[GGA-PBEsol] cubic Cd4SeS3 in P-43m: formation energy = -0.60 eV/atom
[optB88-vdW] monoclinic LaYC2I2 in Cm: formation energy = -1.18 eV/atom
[GGA-PBE] orthorhombic Mo2CoNi in Pmmm: formation energy = 0.00 eV/atom
[GGA-PBEsol] orthorhombic WMo(010) surface in Cmmm, 11.2 Å film: work function = 4.71 eV
[PW91] hcp Al in P63/mmc, (10-10) surface, 12.3 Å film (remark: doubtful: it includes the strain energy of another functional's geometry): surface energy = 0.79 J m⁻² [lab value: Al (Fm-3m): mean surface energy 0.98 J/m² (solid-vapor surface)]
[MACE-MPA-0 (machine-learned potential)] monoclinic HfZrO4 (HZO) in C2/m: average volume per atom = 11.2 Å³ per atom
[r²SCAN+D3(BJ)] trigonal HfTiSe4 in P-3m1, Bi_Se defect (next to 3 Ti), 1 in 16: ΔE_sub = 2.18 eV
[GGA-PBEsol] tetragonal Co2B (dicobalt boride) in I4/mcm: lattice constant a = 4.901 Å, unit-cell edge length c = 4.178 Å [lab value: a = 5.016, c = 4.221 Å (C16 type)]
[GGA-PBEsol] trigonal ZnFeTe2(11-20) surface in P-3m1, 10.4 Å film (remark: doubtful): surface energy = 0.67 J m⁻²
[GGA-PBEsol] triclinic ScInGeSiO7 in P1: calculated band-gap energy = 3.31 eV
[PBE0@PBE] Al4InGaSe6, sheet (remark: doubtful): E_vac − E_VBM = 6.61 eV
[PBE+D3] rhombohedral Al2PAs in R3m, Vac_P^× defect, 28-atom cell, from the pure elements (remark: doubtful: it includes the strain energy of another functional's geometry): E_f = 4.35 eV